{"formula": "BaNbMnAs2", "sg": "I-4m2", "case": "(100) surface, 6.0 Å film", "xc": "DFT (PBEsol)", "remark": "doubtful", "spin polarization near the Fermi level [%]": -32.26}
{"formula": "monoclinic PtCu5", "sg": "C2/m", "xc": "DFT (PBEsol)", "enthalpy of formation [eV/atom]": -0.07}
{"formula": "monoclinic Mg2Ge3O8(1 0 0) slab", "sg": "C2/m", "case": "slab thickness = 4.9 Å", "xc": "r2SCAN meta-GGA", "ionization energy [eV]": 5.41}
{"formula": "trigonal ordered Sn0.25Si0.25Ge0.5", "sg": "P3m1", "xc": "DFT (PBEsol)", "cell parameter a [Å]": 4.115, "length of lattice vector c [Å]": 6.792, "crystallographic density D_x [g/cm3]": 4.870, "average nearest-neighbor distance ⟨d_NN⟩ [Å]": 2.472, "minimum pair distance r_min (H atoms omitted) [Å]": 2.416}
{"formula": "monoclinic Ti4Mo4C5", "sg": "Cm", "case": "neutral C-site vacancy (site 1 of 4), relative to the pure elements, supercell of 26 atoms", "xc": "MACE-MPA-0 (machine-learned potential)", "E_f [eV]": 1.58}
{"formula": "wurtzite beryllium monoxide(10-10) slab", "sg": "P63mc", "case": "slab thickness = 4.7 Å", "xc": "DFT-LDA", "electron affinity χ [eV]": 0.57, "experiment": "BeO (P63mc): electron affinity = 1.5 eV"}
{"formula": "SiC", "sg": "P3m1", "case": "P substituting for C (site 5 of 5), 1 in 20", "xc": "RPBE", "calculated max. energy gap near E_F [eV]": 1.564, "calculated HOMO-LUMO energy gap ΔE_HL [eV]": 0.000, "experiment": "undoped SiC (4H, P63mc): band gap = 3.23 eV (indirect)"}
{"formula": "TiTaS2Te2", "sg": "C2/m", "case": "sheet, 2 layers", "xc": "PBE+D3(BJ)", "average nearest-neighbor distance ⟨d_NN⟩ [Å]": 2.548, "thickness between the outermost atoms [Å]": 10.28, "mean interlayer distance [Å]": 6.457}
{"formula": "Sc2GaAlO6", "sg": "R3", "case": "neutral Sc vacancy (site 1 of 2), 40-atom cell, from the pure elements", "xc": "r2SCAN+D3(BJ)", "E_f [eV]": 13.69}
{"formula": "tetragonal GeS2", "sg": "I-42d", "case": "neutral Ge vacancy, 30-atom cell, Ge-rich", "xc": "DFT (PBEsol)", "E_f [eV]": 2.42}
{"formula": "CaAsTe3", "sg": "R-3", "xc": "r2SCAN+D4", "V/N [Å^3/atom]": 34.8}
{"formula": "rock-salt burnt lime(1 1 0) slab", "case": "slab thickness = 5.1 Å", "xc": "HSE06@PBE", "calculated band gap [eV]": 2.84, "experiment": "bulk CaO (Fm-3m): band gap = 7.0 eV"}
{"formula": "rhombohedral Ta2CAl", "sg": "R-3m", "xc": "PET-OMat-S (machine-learned potential)", "enthalpy of formation [eV/atom]": -0.46}
{"formula": "cubic palladium ditelluride (PdTe2)", "sg": "Pa-3", "xc": "DFT (PBE)", "cell parameter a [Å]": 6.690}
{"formula": "rhombohedral RbLuO2", "sg": "R-3m", "case": "neutral O-site vacancy, relative to the pure elements, supercell of 28 atoms", "xc": "r2SCAN meta-GGA", "E_f [eV]": 7.11}
{"formula": "tetragonal chromium(III) nitride (CrN)", "sg": "I4/mmm", "case": "O incorporated on the N sublattice, 1/16 substitution", "xc": "DFT (PBEsol)", "remark": "doubtful", "density of states within about 0.4 eV of the Fermi energy [states/eV per atom]": 0.612, "spin polarization near the Fermi level [%]": 0.77}